Calculated properties

With r2SCAN+rVV10, we obtain for triclinic C<sub>14</sub>H<sub>14</sub>ClN (P-1, triclinic) a mean Bader charge on carbon atoms of 0.08 e, a mean Bader charge on hydrogen atoms of 0.03 e, a mean Bader charge on nitrogen atoms of -1.29 e and a mean Bader charge on chlorine atoms of -0.24 e.